| Compound | System | Method | Remark | per-cell infrared absorption intensity for light polarized normal to the surface [km/mol] |
|---|---|---|---|---|
| amorphous SiO2 with 4.1 OH per nm² | band of the O-H stretch of hydrogen-bonded OH bonded to Si (the lower in wavenumber of 2 such; one mode per cell) at the reacting site before the step O-H* + SiMe3(NC4H8) → O-SiMe2(NC4H8)* + CH4, 1.5 nm² cell | r²SCAN+rVV10 | not checked against measurements; one small patch, and a learned potential made the glass | 30 |